With MS2, we obtain for a neutral missing selenium atom (v(Se)) (site 2 of 2) in Cd4Mg2S3Se3 [P-3m1, trigonal] (supercell of 36 atoms) (remark: doubtful: the average over energy may be far from the value at the Fermi level itself, and can even change the other way) an electronic DOS in a window of about ±0.4 eV centered on the Fermi energy of 0.073 states/eV per atom.
Calculations on W substituting for Zr in HfZrCN [P3m1] (25% W) with DFT (PBE) yield a length of lattice vector a of 3.182 Å, a unit-cell parameter c of 5.496 Å, an avg. dopant–NN distance (6 neighbors) of 2.234 Å and a relative variation of the volume per atom of -2.840 %.
With MACE-MPA-0 (machine-learned potential), we obtain for a neutral missing bismuth atom (v(Bi)) in SnBiSbTe4 [R3m, rhombohedral] (28-atom host supercell, chemical potentials taken from the elemental phases) (remark: doubtful: it includes the strain energy of another functional's geometry) a formation energy of 1.22 eV.
Calculations on aluminum-site lead (Pb(Al)) (site 1 of 2) in YTiAl2O6 [R3, rhombohedral] (x_Pb = 25%) with r2SCAN meta-GGA (remark: doubtful: the cells may differ in a second way, such as a distortion that only some of them made, so their differences needn't come from the stated change) yield a highest spin moment of any atom of 0.224 μ_B.